1. MoTiZrSi6 [P2, monoclinic]: TPSS electronic density of states near the Fermi level (within about 0.2 eV) 0.265 states/eV per atom
2. Ga2Se2Te [R-3m]: PBE+D3(BJ) electronic density of states near the Fermi level (within about 0.2 eV) 0.292 states/eV per atom
3. D03 GaFe3: DFT (PBE) electronic density of states near the Fermi level (within about 0.2 eV) 0.942 states/eV per atom, Fermi-surface average of v_F 2.522 10⁵ m/s, electron spin polarization in an energy window around E_F -45.27 %, largest on-site spin moment 2.393 μ_B; vs measured: ordered moment 2.18 μB (for Fe, 298 K, site D)
4. Ti5C2N3 [R-3m, rhombohedral]: DFT (PBEsol) electronic density of states near the Fermi level (within about 0.2 eV) 0.318 states/eV per atom
5. L10 PdCo: DFT (PBE) electronic density of states near the Fermi level (within about 0.2 eV) 1.222 states/eV per atom, Fermi-surface average of v_F 3.228 10⁵ m/s, electron spin polarization in an energy window around E_F -77.52 %, largest on-site spin moment 1.896 μ_B; vs measured: PdCo (phase not stated): ordered moment 2 μB (for Co, neutron diffraction)
6. ordered Sn0.4Ge0.6 [Cm, monoclinic], under biaxial strain of +2.25% in the (001) plane: DFT (PBEsol) electronic density of states near the Fermi level (within about 0.2 eV) 0.070 states/eV per atom, energy relative to the unstrained structure 8.128 meV per atom, average in-plane stress (σ_xx + σ_yy)/2 (tensile > 0) 2.123 GPa
7. distrontium cuprate (Sr2CuO3) [Immm, orthorhombic], +1.5% strain along [010], no Poisson relaxation: DFT (PBEsol) electronic density of states near the Fermi level (within about 0.2 eV) 0.118 states/eV per atom, energy relative to the unstrained structure 2.189 meV per atom, uniaxial stress (+ tensile, − compressive) 3.195 GPa
8. Al3CuIr [P3m1, trigonal], ε_biax = -3.6% in the (10-10) plane, all other strains zero: DFT (PBE) electronic density of states near the Fermi level (within about 0.2 eV) 0.200 states/eV per atom, energy relative to the unstrained structure 46.68 meV per atom, average in-plane stress (σ_xx + σ_yy)/2 (tensile > 0) -14.25 GPa
9. Ti2ZrN3 [P-3m1, trigonal], ε_biax = +3% in the (10-10) plane, all other strains zero: DFT (PBEsol) electronic density of states near the Fermi level (within about 0.2 eV) 0.398 states/eV per atom, energy relative to the unstrained structure 35.47 meV per atom, average in-plane stress (σ_xx + σ_yy)/2 (tensile > 0) 17.65 GPa
10. VCr2Te4 [C2/m, monoclinic]: DFT (PBEsol) electronic density of states near the Fermi level (within about 0.2 eV) 0.602 states/eV per atom, electron spin polarization in an energy window around E_F 28.85 %, largest on-site spin moment 2.933 μ_B
11. NiCoGeSi [Pm, monoclinic], +4.5% [001]/[010] shear strain: DFT (PBE) electronic density of states near the Fermi level (within about 0.2 eV) 0.382 states/eV per atom
12. Pt2Si [P63/mmc]: DFT (PBE) electronic density of states near the Fermi level (within about 0.2 eV) 0.397 states/eV per atom
13. AlAgCaLi [F-43m, cubic]: WC electronic density of states near the Fermi level (within about 0.2 eV) 0.563 states/eV per atom, Fermi-surface average of v_F 4.615 10⁵ m/s
14. ordered Ge0.5Si2Sn0.5C2 [P3m1, trigonal], ε_biax = +1.6% in the (11-20) plane, all other strains zero: DFT (PBE) electronic density of states near the Fermi level (within about 0.2 eV) 0.144 states/eV per atom, energy relative to the unstrained structure 7.519 meV per atom, average in-plane stress (σ_xx + σ_yy)/2 (tensile > 0) 5.618 GPa
15. Au3P [P-3m1]: DFT (PBEsol) electronic density of states near the Fermi level (within about 0.2 eV) 0.301 states/eV per atom
16. SnGaAg2Cu4 [Amm2, orthorhombic], under biaxial strain of -1% in the (010) plane: r2SCAN+rVV10 electronic density of states near the Fermi level (within about 0.2 eV) 0.254 states/eV per atom
17. HfZr2NbSi4 [Pmmm]: DFT (PBEsol) electronic density of states near the Fermi level (within about 0.2 eV) 0.496 states/eV per atom
18. ZrN [P63/mmc]: DFT (PBEsol) (remark: doubtful) electronic density of states near the Fermi level (within about 0.2 eV) 0.301 states/eV per atom, Fermi-surface average of v_F 5.851 10⁵ m/s
19. Ni5PtFe2Mn2 [P4mm, tetragonal], +1% strain along [001], no Poisson relaxation: r2SCAN+rVV10 electronic density of states near the Fermi level (within about 0.2 eV) 0.745 states/eV per atom, electron spin polarization in an energy window around E_F -61.10 %, largest on-site spin moment 3.677 μ_B
20. ZrHf2Y [Pmm2, orthorhombic], +3.6% strain along [001], no Poisson relaxation: DFT (PBEsol) electronic density of states near the Fermi level (within about 0.2 eV) 0.894 states/eV per atom, Fermi-surface average of v_F 2.717 10⁵ m/s, energy relative to the unstrained structure 13.11 meV per atom, uniaxial stress (+ tensile, − compressive) 4.621 GPa
21. ordered Cs0.5Li0.5Au [P4/mmm, tetragonal], pressurized to 2 GPa: MS2 (remark: doubtful) electronic density of states near the Fermi level (within about 0.2 eV) 0.129 states/eV per atom
22. Mg2Zn [P-62m]: DFT (PBE) electronic density of states near the Fermi level (within about 0.2 eV) 0.364 states/eV per atom, total-energy difference E − E_P-6m2 -9.15 meV per atom
23. TiSnTe4 [P-3m1, trigonal], pressurized to 4.5 GPa: DFT-LDA electronic density of states near the Fermi level (within about 0.2 eV) 0.568 states/eV per atom
24. indium monotelluride (InTe) [Fm-3m, cubic]: DFT (PBEsol) electronic density of states near the Fermi level (within about 0.2 eV) 0.503 states/eV per atom